Relaxed structures from a DFT study of interstitial H in amorphous In-Al-Zn oxide (In:Al:Zn = 3:1:2)

They can include metastable forms and reference structures, such as a clean host or a free molecule. Learned potentials proposed many of the starting structures, and made any amorphous part.

A periodic cell (Al11HIn33O88Zn22, charge +1), relaxed in r2SCAN:
155
Lattice="12.4592 0 0 0 12.4592 0 0 0 12.4592" pbc="T T T"
In 2.673 0.249 0.012
Al 2.497 9.232 0.016
In 5.861 10.669 0.02
O 7.637 12.112 0.047
Zn 11.923 9.674 0.118
Zn 8.855 10.437 0.131
O 4.809 0.05 0.295
Zn 10.482 7.019 0.295
O 11.043 5.197 0.439
In 4.578 3.754 0.469
Zn 11.853 12.341 0.532
O 1.978 10.846 0.568
Al 0.279 4.834 0.748
Zn 8.746 0.985 0.963
O 5.892 2.159 1.007
O 0.3 3.099 1.053
O 8.439 3.946 1.382
O 11.524 8.225 1.359
O 8.839 6.875 1.61
O 10.498 0.752 1.731
O 2.493 8.68 1.709
O 5.484 5.67 1.832
In 4.135 7.352 1.773
Al 5.676 0.581 1.901
O 1.667 0.746 1.918
Zn 2.105 2.635 1.881
O 12.019 10.893 1.876
O 3.317 4.038 2.015
O 0.952 5.826 1.989
O 9.032 10.152 2.094
Zn 0.749 7.696 2.19
O 5.887 11.199 2.207
Zn 7.122 2.991 2.327
In 9.887 5.007 2.476
In 1.476 10.471 2.606
O 7.494 1.022 2.68
In 11.972 1.912 2.831
O 5.819 8.306 2.787
H 1.214 5.482 2.943
In 9.959 8.369 2.857
In 7.116 6.595 2.957
O 4.444 0.858 3.166
In 10.421 11.468 3.201
In 7.213 9.964 3.299
O 10.939 3.55 3.625
In 4.475 4.93 3.607
Zn 4.588 11.367 3.746
Zn 2.476 0.777 3.803
O 10.694 6.628 3.785
O 3.539 6.925 3.774
O 0.903 8.732 3.788
O 1.315 2.432 3.871
O 6.109 3.368 3.859
O 8.406 5.217 4.004
O 2.657 11.232 4.14
O 11.645 0.363 4.289
O 1.344 5.295 4.343
O 8.194 8.188 4.266
Al 7.832 0.692 4.405
O 10.568 9.716 4.474
O 8.487 11.494 4.458
Zn 12.059 5.779 4.819
O 5.857 6.006 4.836
Al 1.861 3.731 4.898
Zn 1.985 7.387 4.899
O 5.645 10.139 4.889
In 4.897 2.054 5.039
O 3.599 3.72 5.011
In 4.981 8.065 4.966
O 6.276 0.482 5.171
Zn 12.117 8.891 5.259
O 8.677 2.016 5.354
In 7.526 3.875 5.356
Zn 10.69 3.24 5.522
In 9.216 6.617 5.555
O 3.301 0.876 5.74
O 3.086 8.749 5.999
O 0.328 7.256 6.112
In 9.18 10.053 6.101
O 10.787 5.127 6.199
O 0.369 10.434 6.244
In 2.51 10.851 6.267
In 11.928 12.456 6.309
O 1.416 3.442 6.563
In 5.987 11.482 6.587
O 5.944 3.252 6.66
O 7.896 5.437 6.756
O 9.843 8.182 6.922
O 10.037 11.812 6.897
O 11.151 2.052 7.031
In 5.407 5.368 6.966
O 5.427 7.511 6.987
O 3.285 5.838 7.27
O 1.292 0.008 7.444
In 9.15 1.23 7.433
In 2.432 1.74 7.394
O 7.378 10.087 7.4
O 4.17 11.22 7.525
In 11.912 6.261 7.726
O 7.181 0.452 7.845
Al 2.22 4.538 7.786
In 3.424 7.871 7.913
Zn 0.155 9.813 8.017
Zn 6.607 8.384 8.224
Zn 6.486 2.445 8.382
Zn 12.104 3.117 8.449
O 3.36 3.309 8.392
O 0.676 4.848 8.589
O 8.505 2.942 8.653
In 8.312 5.17 8.802
O 2.058 9.462 8.797
O 6.155 4.962 8.953
O 12.109 8.13 8.96
O 10.339 5.912 9.09
In 9.889 8.11 9.147
O 7.892 7.381 9.247
O 4.861 8.784 9.228
In 7.737 11.369 9.178
O 1.11 2.05 9.292
O 11.992 11.101 9.336
O 9.338 10.108 9.52
O 9.524 0.3 9.64
In 4.114 10.739 9.593
In 1.019 12.44 9.656
O 2.282 6.968 9.771
O 5.472 2.005 9.931
Al 1.175 8.331 9.887
Al 10.459 11.314 10.114
Zn 9.558 2.162 10.246
Zn 3.71 2.731 10.176
O 6.034 11.442 10.349
O 2.925 12.221 10.348
O 11.248 3.179 10.361
Al 5.613 5.173 10.585
Zn 10.612 4.96 10.831
O 3.905 4.806 10.949
Zn 4.661 8.003 10.993
O 8.636 5.117 11.075
Al 2.55 5.935 11.182
In 0.736 2.734 11.319
O 5.961 6.711 11.329
O 9.866 7.976 11.289
In 6.365 1.07 11.478
In 7.872 7.406 11.455
O 0.994 8.868 11.538
O 0.496 0.644 11.654
O 1.169 4.952 11.694
O 4.078 9.703 11.739
O 8.349 2.187 11.777
O 6.282 4.074 11.764
O 2.9 2.388 11.945
O 10.628 11.019 11.868
Al 7.971 3.885 12.158
O 3.233 7.204 12.251
O 7.338 9.257 12.255

A periodic cell (Al11HIn33O88Zn22, charge +1), relaxed in HSE06:
155
Lattice="12.4592 0 0 0 12.4592 0 0 0 12.4592" pbc="T T T"
In 2.686 0.237 0.015
Al 2.509 9.239 0.025
In 5.866 10.661 0.015
Zn 11.941 9.675 0.136
O 7.635 12.118 0.066
Zn 8.854 10.455 0.164
O 4.821 0.031 0.286
Zn 10.418 7.036 0.335
In 4.531 3.653 0.403
O 11.027 5.217 0.421
Zn 11.864 12.344 0.54
O 1.998 10.841 0.595
Al 0.249 4.831 0.732
Zn 8.744 1.008 0.976
O 5.898 2.134 0.99
O 0.277 3.098 1.049
O 8.443 3.942 1.381
O 11.502 8.236 1.369
O 10.509 0.754 1.739
O 8.855 6.874 1.686
O 2.496 8.661 1.706
In 4.151 7.356 1.788
Al 5.7 0.561 1.893
O 1.734 0.773 1.891
Zn 2.077 2.68 1.892
O 5.52 5.726 1.881
O 12.043 10.906 1.896
O 3.357 4.04 1.977
O 0.921 5.812 1.978
O 9.04 10.152 2.123
Zn 0.737 7.684 2.169
O 5.904 11.187 2.202
Zn 7.097 2.999 2.312
In 9.859 5.018 2.5
In 1.489 10.44 2.614
O 7.498 1.03 2.686
O 5.821 8.328 2.83
In 11.935 1.935 2.852
H 1.185 5.478 2.927
In 9.962 8.374 2.894
In 7.118 6.622 2.997
O 4.478 0.845 3.163
In 10.434 11.469 3.208
In 7.217 9.974 3.321
O 10.911 3.562 3.632
In 4.495 4.934 3.59
Zn 4.598 11.367 3.742
Zn 2.495 0.778 3.766
O 1.294 2.442 3.844
O 10.683 6.636 3.816
O 3.555 6.927 3.78
O 0.9 8.713 3.777
O 6.114 3.37 3.862
O 8.395 5.231 4.029
O 2.658 11.223 4.133
O 11.63 0.375 4.299
O 1.335 5.301 4.325
O 8.2 8.21 4.297
Al 7.825 0.702 4.411
O 10.577 9.733 4.486
O 8.487 11.506 4.462
Zn 12.063 5.8 4.836
Al 1.859 3.74 4.864
O 5.843 5.996 4.866
Zn 1.991 7.385 4.893
O 5.644 10.149 4.903
In 4.899 2.058 5.026
O 3.593 3.71 4.952
In 4.979 8.067 4.971
O 6.277 0.496 5.189
Zn 12.136 8.902 5.265
O 8.659 2.029 5.362
In 7.507 3.886 5.36
Zn 10.687 3.261 5.544
In 9.223 6.616 5.575
O 3.293 0.894 5.707
O 3.09 8.753 6.001
O 0.333 7.258 6.129
In 9.183 10.059 6.1
O 10.797 5.139 6.214
O 0.385 10.439 6.262
In 2.516 10.847 6.254
In 11.919 12.45 6.31
O 1.418 3.457 6.528
In 5.99 11.49 6.589
O 5.932 3.265 6.656
O 7.912 5.428 6.762
O 9.838 8.195 6.919
O 10.035 11.816 6.894
O 11.146 2.046 7.035
In 5.407 5.376 6.975
O 5.411 7.513 6.984
In 2.4 1.749 7.337
O 3.294 5.835 7.293
O 1.281 0.026 7.435
In 9.147 1.233 7.415
O 7.383 10.105 7.394
O 4.167 11.234 7.513
In 11.922 6.259 7.736
O 7.195 0.445 7.844
Al 2.221 4.53 7.768
In 3.417 7.872 7.906
Zn 0.177 9.817 8.044
Zn 6.596 8.401 8.199
O 3.343 3.278 8.35
Zn 6.494 2.445 8.377
Zn 12.095 3.11 8.473
O 8.512 2.93 8.638
O 0.681 4.84 8.566
In 8.313 5.16 8.799
O 2.058 9.428 8.794
O 6.162 4.952 8.955
O 12.114 8.119 8.977
O 10.333 5.909 9.074
In 9.895 8.101 9.134
O 7.893 7.393 9.204
O 4.843 8.796 9.215
In 7.764 11.371 9.167
O 1.112 2.052 9.305
O 12.002 11.123 9.343
O 9.352 10.098 9.521
In 4.138 10.749 9.582
O 9.52 0.282 9.659
In 1.029 12.455 9.656
O 2.296 6.961 9.801
O 5.495 2.007 9.948
Al 1.185 8.315 9.9
Zn 3.713 2.711 10.125
Al 10.467 11.304 10.123
Zn 9.544 2.156 10.243
O 6.059 11.432 10.336
O 11.242 3.175 10.372
O 2.914 12.175 10.357
Al 5.616 5.164 10.587
Zn 10.592 4.962 10.832
O 3.905 4.786 10.929
O 8.612 5.086 11.044
Zn 4.605 7.982 10.967
Al 2.558 5.914 11.2
In 0.73 2.723 11.325
O 5.952 6.723 11.28
O 9.831 7.911 11.264
In 7.831 7.454 11.37
In 6.377 1.05 11.478
O 1.012 8.873 11.545
O 0.51 0.642 11.656
O 1.174 4.927 11.698
O 8.336 2.189 11.778
O 6.263 4.093 11.799
O 4.092 9.687 11.755
O 2.914 2.365 11.905
O 10.637 11.005 11.875
Al 7.957 3.887 12.161
O 3.248 7.17 12.274
O 7.346 9.266 12.254

A periodic cell (Al11In33O88Zn22), relaxed in r2SCAN:
154
Lattice="12.4592 0 0 0 12.4592 0 0 0 12.4592" pbc="T T T"
Al 2.556 9.159 0.003
In 5.87 10.603 0.038
O 7.65 12.083 0.036
Zn 12.134 9.782 0.16
Zn 8.909 10.404 0.173
Zn 10.554 7.155 0.333
O 4.814 12.444 0.303
In 4.548 3.667 0.429
O 11.103 5.311 0.45
O 1.84 10.761 0.476
Zn 11.95 12.37 0.613
Al 0.378 4.962 0.681
Zn 8.777 0.915 0.948
O 5.885 2.106 1
O 0.303 3.222 1.068
O 8.335 4.108 1.398
O 11.463 8.426 1.396
O 1.252 6.13 1.578
O 8.853 6.969 1.624
O 10.531 0.804 1.73
In 3.31 6.748 1.748
O 2.861 8.779 1.698
O 1.788 0.806 1.821
O 5.359 5.643 1.789
Al 5.69 0.525 1.902
Zn 2.078 2.704 1.868
O 3.27 4.156 1.938
O 12.126 11.001 2.003
O 9.039 10.21 2.151
O 5.917 11.157 2.21
Zn 7.161 2.92 2.276
In 9.904 5.074 2.435
Zn 0.222 7.358 2.529
In 1.542 10.216 2.58
O 7.537 0.997 2.679
In 7.055 6.495 2.688
In 11.913 2.014 2.852
In 9.929 8.434 2.945
O 6.117 8.266 3.083
O 4.48 0.797 3.183
In 10.478 11.515 3.237
In 7.256 10.015 3.407
O 10.999 6.639 3.474
O 10.871 3.621 3.644
In 4.546 4.837 3.628
Zn 2.474 0.725 3.711
Zn 4.551 11.272 3.688
O 1.299 2.405 3.814
O 6.135 3.28 3.808
O 3.604 6.8 3.836
O 0.995 8.563 3.776
O 8.436 5.418 3.99
O 2.629 11.194 4.075
O 11.55 0.511 4.349
Al 7.883 0.742 4.425
O 1.331 5.292 4.422
O 10.74 9.783 4.479
O 8.552 11.55 4.49
O 8.442 8.439 4.618
Zn 12.024 5.678 4.836
O 3.577 3.588 4.923
Al 1.838 3.708 4.851
O 5.892 5.785 4.939
In 5.032 8.02 4.919
O 5.617 10.185 4.928
In 4.91 1.974 5.044
Zn 2.021 7.189 4.954
O 6.353 0.502 5.221
In 7.438 4.007 5.294
Zn 12.257 8.909 5.266
O 8.682 2.112 5.361
Zn 10.527 3.236 5.538
O 3.285 0.779 5.72
In 9.114 6.682 5.689
O 3.102 8.731 5.96
O 0.318 7.244 6.116
In 9.239 10.001 6.072
O 10.681 5.185 6.151
O 0.442 10.467 6.248
In 2.575 10.867 6.225
In 11.928 0.019 6.322
O 1.417 3.375 6.519
In 6.025 11.47 6.604
O 5.934 3.215 6.65
O 7.888 5.419 6.813
O 5.436 7.484 6.947
O 10.056 11.787 6.929
In 5.35 5.319 7.008
O 9.947 8.171 7.01
O 11.114 2.079 7.061
O 3.248 5.819 7.197
In 2.448 1.724 7.359
O 7.413 10.07 7.427
O 1.27 0.037 7.474
In 9.157 1.217 7.471
O 4.196 11.218 7.54
Al 2.178 4.519 7.715
In 11.867 6.308 7.711
O 7.205 0.437 7.881
In 3.425 7.869 7.867
Zn 0.181 9.861 8.027
Zn 6.597 8.368 8.207
O 3.355 3.317 8.342
Zn 6.492 2.427 8.37
Zn 12.079 3.12 8.475
O 0.632 4.843 8.496
O 8.497 2.928 8.7
In 8.319 5.148 8.838
O 2.084 9.485 8.803
O 6.152 4.94 8.96
O 12.117 8.164 8.955
O 10.344 5.9 9.106
O 7.899 7.377 9.232
In 9.905 8.129 9.172
O 4.861 8.729 9.217
In 7.76 11.338 9.199
O 1.119 2.085 9.309
O 12.006 11.11 9.379
O 2.244 6.937 9.623
O 9.354 10.113 9.62
In 4.102 10.7 9.595
In 1.024 0.014 9.661
O 9.545 0.303 9.686
O 5.473 1.983 9.926
Al 1.19 8.33 9.858
Zn 3.698 2.717 10.126
Al 10.486 11.325 10.187
Zn 9.559 2.164 10.288
O 2.936 12.227 10.338
O 11.231 3.195 10.393
O 6.042 11.412 10.355
Al 5.599 5.158 10.583
O 3.889 4.795 10.877
Zn 10.629 4.999 10.868
Al 2.51 5.904 11.024
Zn 4.68 7.977 11.015
O 8.632 5.108 11.088
In 0.731 2.745 11.334
O 5.979 6.684 11.327
O 9.864 7.92 11.268
In 7.879 7.395 11.431
In 6.354 1.011 11.462
O 1.145 4.9 11.541
O 1.032 8.783 11.524
O 0.502 0.668 11.662
O 4.081 9.713 11.663
O 8.36 2.195 11.84
O 6.257 4.043 11.751
O 2.944 2.376 11.92
O 10.685 11.032 11.938
O 3.16 7.169 12.107
Al 7.944 3.89 12.159
O 7.382 9.237 12.272
In 2.683 0.188 12.454

A periodic cell (Al11In33O88Zn22), relaxed in HSE06:
154
Lattice="12.4592 0 0 0 12.4592 0 0 0 12.4592" pbc="T T T"
Al 2.567 9.17 0.007
In 5.875 10.599 0.033
O 7.648 12.091 0.056
Zn 12.133 9.766 0.165
Zn 8.903 10.421 0.206
O 4.829 12.431 0.297
In 4.519 3.599 0.386
O 11.096 5.324 0.449
Zn 10.488 7.158 0.364
O 1.87 10.766 0.498
Zn 11.951 12.366 0.613
Al 0.364 4.965 0.67
Zn 8.777 0.937 0.963
O 5.888 2.09 0.991
O 0.291 3.226 1.063
O 8.344 4.102 1.396
O 11.442 8.426 1.396
O 1.257 6.114 1.571
O 10.544 0.801 1.74
In 3.313 6.733 1.743
O 8.86 6.976 1.678
O 2.853 8.757 1.692
O 1.851 0.83 1.809
O 5.37 5.691 1.831
Al 5.716 0.509 1.896
Zn 2.056 2.74 1.877
O 3.305 4.159 1.905
O 12.146 11 2.007
O 9.051 10.205 2.18
O 5.938 11.143 2.205
Zn 7.139 2.93 2.269
In 9.885 5.08 2.455
Zn 0.219 7.356 2.499
In 1.558 10.204 2.577
O 7.542 1.007 2.684
In 7.062 6.518 2.693
In 11.883 2.026 2.874
In 9.941 8.436 2.975
O 6.151 8.275 3.147
O 4.515 0.784 3.181
In 10.499 11.508 3.242
In 7.268 10.028 3.431
O 11.005 6.635 3.459
O 10.837 3.616 3.645
In 4.557 4.845 3.624
Zn 2.496 0.725 3.687
Zn 4.57 11.277 3.688
O 1.277 2.416 3.795
O 6.137 3.285 3.813
O 3.616 6.805 3.832
O 0.989 8.558 3.76
O 8.416 5.435 4.006
O 2.64 11.181 4.066
O 11.556 0.501 4.354
Al 7.879 0.75 4.43
O 1.329 5.299 4.421
O 10.752 9.795 4.49
O 8.554 11.561 4.492
O 8.474 8.449 4.643
Al 1.836 3.716 4.826
Zn 12.028 5.718 4.842
O 3.569 3.568 4.866
Zn 2.022 7.191 4.934
In 5.027 8.017 4.931
O 5.619 10.194 4.94
In 4.915 1.976 5.03
O 5.864 5.754 4.985
O 6.354 0.51 5.236
In 7.408 4.027 5.302
Zn 12.286 8.93 5.268
O 8.666 2.123 5.37
Zn 10.509 3.263 5.554
O 3.284 0.785 5.697
In 9.107 6.687 5.711
O 3.106 8.727 5.966
O 10.683 5.21 6.148
O 0.314 7.252 6.123
In 9.251 10.005 6.077
In 2.59 10.854 6.205
In 11.922 0.021 6.325
O 0.469 10.479 6.267
O 1.419 3.384 6.491
In 6.027 11.476 6.606
O 5.918 3.215 6.653
O 7.905 5.409 6.818
O 5.419 7.479 6.948
O 10.057 11.794 6.924
In 5.333 5.312 7.029
O 9.942 8.181 7.018
O 11.101 2.082 7.062
O 3.25 5.81 7.225
In 2.424 1.729 7.308
O 7.414 10.086 7.425
O 1.245 0.071 7.476
In 9.152 1.222 7.451
O 4.192 11.223 7.529
Al 2.169 4.509 7.705
In 11.869 6.313 7.713
O 7.219 0.428 7.878
In 3.416 7.864 7.867
Zn 0.208 9.872 8.055
Zn 6.585 8.381 8.185
O 3.332 3.287 8.314
Zn 6.5 2.414 8.368
Zn 12.065 3.116 8.498
O 0.622 4.839 8.468
O 8.5 2.916 8.686
In 8.319 5.137 8.836
O 2.087 9.457 8.802
O 6.156 4.936 8.964
O 12.121 8.158 8.967
O 10.336 5.897 9.088
O 7.897 7.389 9.199
In 9.909 8.121 9.165
O 4.844 8.738 9.205
In 7.782 11.34 9.19
O 1.109 2.096 9.331
O 12.014 11.134 9.386
O 2.246 6.925 9.635
O 9.365 10.104 9.619
In 4.118 10.705 9.59
In 1.027 0.037 9.665
O 9.536 0.286 9.699
O 5.494 1.985 9.945
Al 1.197 8.316 9.867
Zn 3.702 2.701 10.093
Al 10.49 11.318 10.191
Zn 9.542 2.158 10.285
O 6.063 11.405 10.344
O 2.925 12.193 10.341
O 11.218 3.192 10.405
Al 5.601 5.151 10.587
O 3.889 4.78 10.859
Zn 10.609 5.003 10.87
Al 2.512 5.885 11.028
Zn 4.64 7.962 10.993
O 8.611 5.08 11.06
O 9.837 7.853 11.246
In 0.717 2.74 11.344
O 5.972 6.692 11.295
In 7.843 7.438 11.359
In 6.362 0.996 11.468
O 1.144 4.885 11.539
O 1.049 8.798 11.525
O 0.514 0.67 11.671
O 4.096 9.706 11.669
O 8.347 2.196 11.844
O 6.241 4.061 11.785
O 2.952 2.357 11.89
O 10.688 11.021 11.94
O 3.163 7.145 12.108
Al 7.933 3.891 12.162
O 7.387 9.244 12.269
In 2.697 0.185 12.452

A periodic cell (Al11HIn33O88Zn22, charge +1), relaxed in r2SCAN:
155
Lattice="12.4592 0 0 0 12.4592 0 0 0 12.4592" pbc="T T T"
In 5.845 10.632 0.005
O 7.632 12.088 0.043
Zn 12.143 9.787 0.094
Zn 8.88 10.418 0.15
Zn 10.534 7.096 0.291
O 4.775 12.453 0.294
In 4.542 3.658 0.422
O 11.094 5.264 0.44
O 1.671 10.723 0.358
Zn 11.864 12.363 0.576
Al 0.329 4.852 0.737
Zn 8.745 0.95 0.956
O 5.897 2.098 0.988
O 0.315 3.116 1.077
O 11.444 8.413 1.312
O 8.435 3.964 1.398
O 8.821 6.899 1.61
O 10.494 0.794 1.743
O 3.018 9.073 1.711
Zn 2.121 2.566 1.846
O 5.5 5.704 1.845
In 4.184 7.393 1.815
Al 5.671 0.531 1.897
O 1.807 0.659 1.857
O 1.109 5.884 1.898
O 3.344 3.974 2.005
O 12.061 11.002 2
O 9.006 10.191 2.129
O 5.889 11.163 2.193
Zn 7.132 2.936 2.295
In 9.912 5.034 2.426
Zn 0.215 7.473 2.45
In 1.524 10.385 2.544
O 7.514 0.992 2.689
H 1.335 5.503 2.836
In 11.918 1.964 2.862
O 5.911 8.291 2.895
In 9.896 8.393 2.864
In 7.138 6.56 2.969
O 4.481 0.804 3.193
In 10.431 11.489 3.238
In 7.217 9.994 3.342
O 11.007 6.642 3.43
In 4.495 4.899 3.58
O 10.958 3.626 3.655
O 0.984 8.66 3.7
Zn 4.536 11.261 3.674
Zn 2.502 0.732 3.777
O 1.322 2.371 3.823
O 6.135 3.343 3.83
O 3.581 6.891 3.791
O 8.517 5.295 4.048
O 2.63 11.206 4.124
O 11.54 0.465 4.347
O 1.344 5.253 4.287
Al 7.865 0.715 4.423
O 8.272 8.193 4.36
O 10.61 9.706 4.479
O 8.508 11.506 4.496
Al 1.866 3.692 4.843
Zn 12.028 5.68 4.778
O 5.904 5.925 4.845
Zn 2.01 7.308 4.886
O 5.642 10.154 4.9
In 4.909 2.023 5.029
O 3.604 3.674 4.965
In 5.002 8.048 4.972
O 6.333 0.52 5.223
Zn 12.21 8.915 5.203
In 7.494 3.924 5.327
O 8.701 2.069 5.357
Zn 10.588 3.226 5.528
O 3.299 0.849 5.74
In 9.125 6.649 5.678
O 0.313 7.227 6.027
O 3.092 8.738 5.979
O 10.716 5.185 6.141
In 9.213 10.053 6.109
O 0.392 10.438 6.242
In 2.531 10.857 6.249
In 11.927 0.017 6.324
O 1.419 3.432 6.516
In 6.003 11.486 6.587
O 5.942 3.241 6.657
O 7.854 5.415 6.806
O 10.051 11.812 6.928
In 5.391 5.337 6.987
O 5.45 7.484 6.969
O 9.861 8.187 6.963
O 11.127 2.084 7.057
O 3.271 5.837 7.208
In 2.427 1.747 7.375
O 7.399 10.083 7.397
O 1.278 0.021 7.451
In 9.153 1.232 7.468
O 4.179 11.217 7.515
Al 2.2 4.545 7.74
In 11.882 6.288 7.672
O 7.194 0.448 7.874
In 3.44 7.864 7.888
Zn 0.182 9.817 8.024
Zn 6.616 8.378 8.217
Zn 6.483 2.438 8.385
O 3.345 3.328 8.373
Zn 12.082 3.143 8.465
O 0.65 4.869 8.521
O 8.497 2.937 8.688
In 8.294 5.153 8.845
O 2.068 9.429 8.793
O 12.127 8.105 8.93
O 6.132 4.951 8.982
O 10.332 5.897 9.068
O 7.886 7.368 9.25
In 9.89 8.102 9.164
O 4.88 8.779 9.189
In 7.753 11.353 9.187
O 1.103 2.076 9.284
O 12.006 11.073 9.368
In 0.991 0.009 9.649
O 9.349 10.104 9.558
In 4.102 10.734 9.575
O 9.55 0.299 9.664
O 2.355 6.932 9.748
O 5.466 2.014 9.943
Al 1.199 8.262 9.861
Zn 3.684 2.71 10.144
Al 10.475 11.308 10.153
Zn 9.57 2.16 10.275
O 6.036 11.438 10.34
O 2.912 12.243 10.305
O 11.247 3.201 10.383
Al 5.6 5.17 10.616
Zn 10.621 4.993 10.834
O 3.901 4.803 10.99
Zn 4.651 8.014 10.956
O 8.639 5.109 11.095
Al 2.564 5.954 11.21
In 0.742 2.74 11.32
O 5.937 6.722 11.337
O 9.838 7.932 11.266
In 6.359 1.029 11.462
In 7.858 7.387 11.472
O 1.022 8.653 11.539
O 4.038 9.749 11.619
O 0.47 0.664 11.652
O 1.183 4.941 11.666
O 8.346 2.178 11.794
O 6.279 4.079 11.796
O 2.9 2.35 11.92
O 10.66 11.019 11.906
Al 7.968 3.875 12.169
O 3.217 7.246 12.295
O 7.345 9.245 12.273
In 2.644 0.145 12.422
Al 2.534 9.155 12.452

A periodic cell (Al11HIn33O88Zn22, charge +1), relaxed in HSE06:
155
Lattice="12.4592 0 0 0 12.4592 0 0 0 12.4592" pbc="T T T"
Al 2.553 9.158 0.002
Zn 12.149 9.768 0.108
O 7.63 12.095 0.062
Zn 8.878 10.436 0.186
Zn 10.437 7.106 0.344
O 4.784 12.435 0.282
In 4.509 3.57 0.365
O 11.072 5.28 0.438
O 1.69 10.718 0.386
Zn 11.878 12.354 0.582
Al 0.296 4.853 0.721
Zn 8.747 0.971 0.969
O 5.903 2.074 0.971
O 0.294 3.119 1.067
O 11.411 8.416 1.32
O 8.437 3.965 1.397
O 8.832 6.903 1.7
O 3.048 9.073 1.714
O 1.851 0.688 1.835
O 10.508 0.789 1.75
Zn 2.095 2.607 1.85
In 4.21 7.406 1.83
Al 5.691 0.512 1.885
O 5.534 5.763 1.89
O 1.086 5.872 1.882
O 3.386 3.97 1.97
O 12.084 11.005 2.019
O 9.013 10.185 2.163
O 5.904 11.151 2.185
Zn 7.112 2.941 2.282
Zn 0.19 7.461 2.434
In 9.894 5.038 2.453
In 1.537 10.361 2.549
O 7.519 1 2.693
H 1.313 5.5 2.812
In 11.893 1.973 2.88
O 5.933 8.31 2.949
In 9.9 8.396 2.913
In 7.144 6.58 3.017
O 4.509 0.794 3.185
In 10.449 11.486 3.244
O 11.011 6.642 3.436
In 7.223 10.012 3.363
In 4.512 4.902 3.562
Zn 2.517 0.733 3.744
O 10.93 3.618 3.657
O 0.981 8.644 3.684
Zn 4.549 11.269 3.673
O 1.307 2.383 3.799
O 6.139 3.345 3.83
O 3.604 6.895 3.795
O 8.514 5.307 4.08
O 2.632 11.2 4.115
O 1.341 5.262 4.271
O 11.541 0.461 4.356
Al 7.858 0.724 4.427
O 8.294 8.217 4.418
O 10.626 9.723 4.494
O 8.51 11.518 4.498
Al 1.867 3.702 4.813
Zn 12.037 5.711 4.793
O 3.601 3.666 4.912
O 5.898 5.906 4.868
Zn 2.016 7.306 4.868
O 5.643 10.169 4.913
In 4.91 2.027 5.012
In 5.003 8.056 4.978
O 6.332 0.533 5.236
Zn 12.237 8.928 5.208
In 7.472 3.935 5.331
O 8.684 2.081 5.364
Zn 10.579 3.248 5.545
O 3.294 0.863 5.711
In 9.124 6.648 5.714
O 0.321 7.232 6.043
O 3.098 8.742 5.976
O 10.724 5.204 6.149
In 9.214 10.052 6.104
In 2.541 10.856 6.233
In 11.917 0.008 6.328
O 0.415 10.443 6.261
O 1.423 3.447 6.483
In 6.005 11.498 6.589
O 5.928 3.252 6.654
O 7.862 5.403 6.816
O 10.046 11.813 6.923
In 5.393 5.342 6.997
O 5.438 7.483 6.959
O 9.864 8.199 6.969
O 11.117 2.082 7.06
O 3.284 5.833 7.236
In 2.396 1.756 7.319
O 1.261 0.046 7.442
In 9.149 1.235 7.449
O 7.403 10.102 7.391
O 4.175 11.231 7.506
Al 2.202 4.537 7.726
In 11.892 6.29 7.68
O 7.207 0.442 7.871
In 3.434 7.866 7.875
Zn 0.203 9.817 8.051
Zn 6.603 8.399 8.188
O 3.327 3.296 8.337
Zn 6.488 2.436 8.382
Zn 12.072 3.139 8.488
O 0.654 4.865 8.498
O 8.501 2.923 8.675
In 8.293 5.138 8.845
O 2.071 9.396 8.788
O 12.136 8.091 8.948
O 6.135 4.941 8.987
O 10.324 5.894 9.049
O 7.884 7.381 9.202
In 9.898 8.093 9.154
O 4.864 8.792 9.166
In 7.782 11.356 9.174
O 1.098 2.08 9.299
O 12.013 11.096 9.368
In 0.997 0.025 9.646
O 9.361 10.091 9.565
In 4.125 10.742 9.569
O 9.543 0.28 9.68
O 2.381 6.931 9.781
Al 1.213 8.247 9.875
O 5.485 2.015 9.962
Zn 3.682 2.683 10.101
Al 10.482 11.298 10.162
Zn 9.556 2.154 10.272
O 6.063 11.431 10.326
O 2.9 12.202 10.31
O 11.238 3.202 10.393
Al 5.598 5.159 10.621
Zn 10.598 5.002 10.838
Zn 4.58 7.986 10.914
O 3.897 4.788 10.984
O 8.614 5.078 11.062
Al 2.568 5.938 11.235
O 9.802 7.848 11.24
In 0.729 2.73 11.327
O 5.917 6.734 11.289
In 7.805 7.442 11.37
In 6.372 1.011 11.463
O 1.043 8.664 11.544
O 4.052 9.738 11.616
O 0.48 0.659 11.652
O 1.179 4.926 11.667
O 8.335 2.181 11.798
O 6.262 4.096 11.831
O 2.901 2.327 11.882
O 10.669 11.003 11.912
Al 7.955 3.877 12.173
O 3.221 7.232 12.319
O 7.351 9.254 12.269
In 2.651 0.135 12.42
In 5.849 10.626 12.454
